Simulation summary

Formula, Space group, Case, Functional, Remark, Result
argutite (germanium(IV) oxide), -, "Zn_{Ge}, charge +1, spin 3/2, about C2h symmetry, nucleus: O with 2 Ge at 1.84 to 1.89 Å and 1 Zn at 1.95 Å, 2.53 Å from the atom with the most spin, mean of 2 alike", r2SCAN on HSE06 geometries, in a test radical the isotropic part was over 25% off the all-electron value, isotropic hyperfine parameter a for ¹⁷O -15.3 MHz; electron–nuclear dipolar coupling constant T for ¹⁷O (A∥ = A_iso + 2T) -9.96 MHz
corundum (aluminum(III) oxide), -, "Ga_{Al}-Ga_{Al} pair, charge -1, spin 1/2, about C1 symmetry, nucleus: O with 2 Al at 1.80 to 1.89 Å and 1 Ga at 1.86 Å, 2.29 Å from the atom with the most spin", HSE06 hybrid DFT, this charge is never the stable one, isotropic hyperfine parameter a for ¹⁷O -72.0 MHz; electron–nuclear dipolar coupling constant T for ¹⁷O (A∥ = A_iso + 2T) -6.14 MHz; e²qQ/h for ¹⁷O -3.25 MHz; electric field gradient asymmetry parameter 0.89; spin density integrated over the atom's Voronoi cell 0.046 electrons; local s-channel spin population (PAW-sphere projection) 0.008 electrons
cubic diindium trioxide, -, "Pd_{In}, charge 0, spin 1/2, on the In site with 6 O at a mean 2.18 Å, about Ci symmetry, nucleus: O with 1 Pd at 2.06 Å and 3 In at 2.17 to 2.24 Å, 2.06 Å from the atom with the most spin, mean of 2 alike", r2SCAN on HSE06 geometries, in a test radical the isotropic part was over 25% off the all-electron value, isotropic hyperfine parameter a for ¹⁷O -15.2 MHz; electron–nuclear dipolar coupling constant T for ¹⁷O (A∥ = A_iso + 2T) -3.00 MHz
beta-gallium sesquioxide, "C2/m, no. 12", "Fe_{Ga}-Al_{Ga} pair, charge +1, spin 2, on the Ga site with 6 O at a mean 2.00 Å and the Ga site with 6 O at a mean 2.00 Å, about C1 symmetry, nucleus: O with 2 Ga at 1.84 to 1.94 Å and 1 Fe at 1.97 Å, 1.97 Å from the atom with the most spin", HSE06 hybrid DFT, the ground state is unsure, isotropic hyperfine parameter a for ¹⁷O -20.4 MHz; electron–nuclear dipolar coupling constant T for ¹⁷O (A∥ = A_iso + 2T) -4.32 MHz; e²qQ/h for ¹⁷O 4.62 MHz; electric field gradient asymmetry parameter 0.46; spin density integrated over the atom's Voronoi cell 0.181 electrons; local s-channel spin population (PAW-sphere projection) 0.010 electrons
m-zirconium(IV) oxide, -, "Ni_{Zr}, charge +2, spin 1, about C1 symmetry, nucleus: O with 1 Ni at 1.92 Å and 2 Zr at 2.38 to 2.55 Å, with the most spin", r2SCAN on HSE06 geometries, "a lower, rearranged state exists; in a test radical the isotropic part was over 25% off the all-electron value", isotropic hyperfine parameter a for ¹⁷O -56.4 MHz; electron–nuclear dipolar coupling constant T for ¹⁷O (A∥ = A_iso + 2T) -58.9 MHz
zircon (ZrSiO₄), -, "Y_{Zr}-N_{O} pair, charge 0, spin 1, about Cs symmetry, nucleus: O with 1 Si at 1.58 Å, 1 Zr at 2.16 Å and 1 Y at 2.38 Å, 2.61 Å from the atom with the most spin", r2SCAN on HSE06 geometries, in a test radical the isotropic part was over 25% off the all-electron value, isotropic hyperfine parameter a for ¹⁷O -3.86 MHz; electron–nuclear dipolar coupling constant T for ¹⁷O (A∥ = A_iso + 2T) -3.28 MHz
rutile (titanium(IV) oxide), -, "Os_{Ti}, charge +2, spin 1, about C2h symmetry, nucleus: O with 1 Os at 1.95 Å and 2 Ti at 2.00 to 2.01 Å, 1.95 Å from the atom with the most spin, mean of 2 alike", PBEsol on HSE06 geometries, -, isotropic hyperfine parameter a for ¹⁷O -0.81 MHz; electron–nuclear dipolar coupling constant T for ¹⁷O (A∥ = A_iso + 2T) 5.35 MHz; e²qQ/h for ¹⁷O -3.24 MHz; spin density integrated over the atom's Voronoi cell 0.142 electrons
o-hafnium(IV) oxide, "Pca2₁, no. 29", "Ta_{Hf}, charge 0, spin 1/2, about C1 symmetry, nucleus: O with 1 Ta at 2.13 Å and 3 Hf at 2.13 to 2.23 Å, 2.13 Å from the atom with the most spin", DD-PBE0 on HSE06 geometries, the electron may be partly the host's own, isotropic hyperfine parameter a for ¹⁷O 0.93 MHz; electron–nuclear dipolar coupling constant T for ¹⁷O (A∥ = A_iso + 2T) -4.53 MHz; e²qQ/h for ¹⁷O -1.88 MHz; spin density integrated over the atom's Voronoi cell 0.041 electrons